DFT results

crystal	system	method	density of states within about 0.4 eV of the Fermi level [states/eV per atom]
CsCl-type YZn	gallium at the zinc position (Ga_{Zn}), 1/16 substitution	r²SCAN	0.761